Computed values

Crystal  Space group  System  Functional  Remark  net magnetic moment μ [Bohr magnetons per atom]
AlCoSc2  No. 123  on the lattice of Sc2CoIn  MGGAC  -  0.24
FeIr4In3  P4/mmm  -  r²SCAN-L  -  0.52
Ga2PdCo2IrMn2  No. 115  -1.2% biaxial strain in the (001) plane  DFT-PBEsol  -  1.13
CdCoMnSi  No. 99  -  DFT (LDA)  -  0.61
Fe5Sn  Cmmm  -  DFT-r2SCAN  -  2.11
Pd6MnZr  No. 123  -  DFT (LDA)  -  0.51
GaMn4Ge3  No. 146  -  OFR2  -  1.16
CuCo3MoTa  No. 160  -  SOGGA11  -  0.32
SnNi6Fe5  No. 12  -  DFT-r2SCAN  -  1.50
Al2PtCo3Ir2  No. 47  +0.5% biaxial strain in the (001) plane  HISS  -  0.88
FeCuBa2O3S  No. 129  -  DFT-PBEsol  -  0.56
IrPd3Co4  No. 71  -  SCAN+rVV10  -  1.17
OsS2Cl12  C2/m  -  vdW-DF-C09  -  0.13
Mn2FeCoNi2  P3m1  +4.5% shear strain between [11-20] and [1-100]  DFT-PBEsol  -  1.92
MnSiN2 (manganese silicon nitride)  No. 194  -  DFT-r2SCAN  not the ground state  0.75
Ni7PtCoFe3  No. 47  -  AM05  -  1.27
NiCoFeV  No. 47  -  PBEsol+SOC  doubtful  0.44
Al2TiLaO6  No. 164  on the lattice of LaLuAl2O6  DFT-HSE06  -  0.10
PtCu2Ti  No. 123  -  DFT-r2SCAN  -  0.27
In8PdCe2  No. 123  -  DFT-PBEsol  -  0.11
NbTiVS6  No. 146  on the lattice of VHfNbS6  r²SCAN+D3(BJ)  -  0.22
Mn3PdPt2  No. 156  -  WC  not the ground state  2.02
antifluorite K2ReCl6  Fm-3m  -  MVS  not the ground state  0.33
Al6Co5Ag  No. 65  -  DFT (LDA)  -  0.11